First-principles data

Q: What does PBE0-D3(BJ)//ωB97X-D3(BJ) give for the gas-phase dissociative ionization e⁻ + MnO2Cl → MnO2⁺ + Cl + 2 e⁻ (remark: not checked against measurements; the double hybrid and the other functionals disagree; a ground state's spin is unsure)?
A: The E$_{th}$ (thermochemical, 0 K) is 13.47 eV.

Q: What does r2SCAN give for monoclinic HfO$_2$ (P21/c) containing W substituents at 6.25% of cation sites, with charge neutrality kept by cation vacancies at 3.12% of cation sites (fully relaxed, single Hf$_{29}$W$_2$O$_{64}$ SQS) (remark: not checked against measurements)?
A: The energy relative to the polar o-phase (Pca2_1) is -61.6 meV per formula unit.

Task: estimate the LAK with a full core hole on r2SCAN geometries result for an O atom (neighbours Ga at 1.90 Å (which has 4 O), In at 2.22 Å (6 O), In at 2.32 Å (6 O)) in amorphous In-Ga-Zn-O (In:Ga:Zn = 3:1:1) (quenched sample no. 4, free of defects, convolved with a 1 eV broadening function, energies calibrated on the observed peak of ZnO) (remark: such values missed their lab check; a learned potential made the glass).
Answer: O K-edge XANES onset energy at σ = 0.25 Mb 531.59 eV, centroid energy of the O K-edge absorption spectrum between 528 and 548 eV 538.10 eV, O K-edge XANES peak energy (peak 1 of 3) 533.5 eV, energy of the 2nd of 3 maxima in the oxygen K-edge X-ray absorption spectrum 537.2 eV and energy of the 3rd of 3 absorption maxima at the oxygen K edge 543.5 eV

Q: What does LDA give for polar orthorhombic (Pca21) Hf0.5Zr0.5O2 with La on 12.5% of the cation sites, Si on 6.25% of the cation sites and compensating vacancies on 3.12% of the O sites (stress-free, one quasi-random Hf13Zr13La4Si2O62 cell, single domain, axis 1 the long one and 3 along the polarization as counted from fluorite) (remark: not checked against measurements)?
A: The d31 piezoelectric coefficient is 1.6 pm/V, the d32 piezoelectric coefficient is -5.3 pm/V, the d15 piezoelectric coefficient is 10.7 pm/V and the d24 piezoelectric coefficient is 16.1 pm/V.

Task: estimate the r2SCAN result for an O atom (bonded to 3 Ga; 3.80 Å from the defect) at an O vacancy (charge 0; the missing O was bonded to 3 Ga; nearest metals Ga at 1.4 Å, Ga at 1.5 Å, Ga at 2.3 Å, Ga at 3.2 Å and Ga at 3.6 Å) in amorphous Ga$_2$O$_3$ (remark: not checked against measurements; a learned potential made the glass; with the core hole its sign may differ).
Answer: initial-state O 1s core-level binding energy shift relative to the O average in the defect-free film 0.27 eV and change in the atom's initial-state O 1s binding energy on introducing the defect 0.04 eV

Task: estimate the scalar-relativistic PBE0 result for an isolated F⁰–Pb⁰ atom pair (vs. E$_{cm}$, classical scattering on the repulsive part of V(r), lowest state found) (remark: not checked against measurements).
Answer: momentum transfer cross-section σ$_{mt}$ at a collision energy of 100 eV 3.51 Å², momentum transfer cross-section σ$_{mt}$ at a collision energy of 300 eV 2.14 Å², momentum transfer cross-section σ$_{mt}$ at a collision energy of 1000 eV 1.10 Å² and momentum transfer cross-section σ$_{mt}$ at a collision energy of 3000 eV 0.535 Å²

Q: What does RPBE + transition-state theory with r2SCAN vibrations give for CuAl (C2/m) (stoichiometric crystal, cell with β = 125°) (remark: the same calculation in r2SCAN missed its lab check on diffusion in compounds; leaves out a mechanism that could be faster; a lower path may exist)?
A: The Arrhenius activation energy of the b-axis net-transport diffusion coefficient (not the tracer one) of Al at 300 °C is 1.51 eV, the log₁₀(D$_b$ / cm² s⁻¹) for net Al transport at 100 °C (non-tracer) is -21.4, the log₁₀(D$_b$ / cm² s⁻¹) for net Al transport at 300 °C (non-tracer) is -14.3 and the log₁₀(D$_b$ / cm² s⁻¹) for net Al transport at 400 °C (non-tracer) is -12.3.

Task: estimate the r2SCAN+rVV10 with PBEsol's Born charges and ε∞ result for anatase TiO$_2$ co-doped with 2 In and 1 Mo on Ti sites per 8 formula units (minimum-energy configuration among those examined, no residual stress, sp. gr. P1, anatase parent-cell axes (a ≤ b), monodomain at constant strain and 0 K) (remark: this method missed its lab check; the cell is polar, so this may be a frozen ferroelectric's response).
Answer: lowest principal static k-value 19.4, intermediate principal static relative permittivity 34.3 and highest principal value of the static permittivity tensor 67.7

Task: estimate the one-shot HSE06 on r2SCAN+rVV10 orbitals and geometries result for a free-standing (11-20) film of 4 cation layers cut from α (corundum, R-3c) Al2O3 (indexed on a 4.8 × 4.8 × 13.0 Å cell, bare) (remark: not checked against measurements; the k-mesh can miss a band edge).
Answer: EA (bulk band edge, mean of both faces) 1.56 eV

Q: What does ωB97M-V//r2SCAN+rVV10 give for the reaction Al(NMe3)* + NMe3(g) → Al(NMe3)2* at a top Al atom (originally bonded to 5 F) on five-coordinate site of α-AlF$_3$(01-12) (cell area 1.92 nm²) (remark: not checked against measurements; a state may be metastable)?
A: The ΔE of ligand uptake is 1.24 eV.

Q: What does r2SCAN+rVV10 give for an inhibitor layer of ethanethiol (bound by EtSH → C2H5S* + ½ H2) on clean Ru(0001) (0.6 molecules per nm² in a 1.57 nm² surface cell)?
A: The fraction of surface area covered by the molecules' vdW spheres is 0.12, the maximum pinhole diameter is 10.4 Å and the mean molecular height above the surface, measured to the topmost atom is 4.9 Å.

Q: What does r2SCAN-D4//ωB97X-D3(BJ) give for the gas-phase reaction HCl + Si(OH)(OSiH3)3 → H2O + SiCl(OSiH3)3 (second reactant: a molecular model of a lone silanol; surface modeled: silica) (remark: not checked against measurements)?
A: The singlet TS enthalpy relative to isolated reactants (T = 298 K) is 75.8 kJ mol⁻¹.

Q: What does rev-vdW-DF2 give for Ir(CH$_2$CHCH$_2$)(CO)$_2$* → Ir(CO)$_2$* + CH$_2$CHCH$_2$* on Si-terminated IrSi(011) (b < a < c)?
A: The transition-state Ir–C bond length for the bond being broken is 2.90 Å, the transition-state imaginary-mode wavenumber with immobile slab atoms, sign dropped is 50 1/cm, the total net Bader charge of the adsorbed species in the TS geometry is -1.04 e and the zero-point energy correction to the forward activation energy is -0.02 eV.

Q: What does r2SCAN give for an In atom (bonded to 5 O; 2.53 Å from the defect) at an O vacancy holding one H (charge -1; as H on metal; the missing O was bonded to 2 In and 2 Zn; nearest metals Zn at 1.5 Å, In at 2.1 Å, In at 2.2 Å, Zn at 2.4 Å and In at 3.4 Å) in amorphous In-Ga-Zn oxide (In:Ga:Zn = 2:1:1) (remark: not checked against measurements; a learned potential made the glass; it may ionize in a larger cell; metals trap two of the electrons, and in HSE06 such forms are almost never as stable as charge +1; without the cell's charged background, about 0.2 eV higher per unit of positive charge; with the core hole its sign may differ)?
A: The initial-state In 1s core-level binding energy shift relative to the In average in the defect-free film is 0.25 eV and the change in the atom's initial-state In 1s binding energy on introducing the defect is -0.08 eV.

Task: estimate the scalar-relativistic r2SCAN result for an isolated C⁰–Au⁰ atom pair (lowest electronic state found, positive when Au carries the partial positive charge).
Answer: μ at 1.1 Å separation -0.49 D, μ at 1.2 Å separation 0.14 D, μ at 1.3 Å separation 0.69 D, μ at 1.4 Å separation 1.12 D, μ at 1.5 Å separation 1.43 D and μ at 1.6 Å separation 1.62 D

Q: What does harmonic transition-state theory on rev-vdW-DF2 give for CH$_3$CHCH(ads) → CH$_2$CHCH(ads) + H(ads) on Ni-terminated δ-Ni$_2$Si(100) (axes b < a < c) (remark: this method missed its lab check on barriers)?
A: The log10 k$_f$(200 °C) in s⁻¹ is 4.8, the log10 k$_f$(300 °C) in s⁻¹ is 6.1, the log10 k$_f$(400 °C) in s⁻¹ is 7.0 and the log₁₀(k_−1/s⁻¹), reverse step, per site with θ = 1 for each reacting adsorbate, T = 300 °C is 8.9.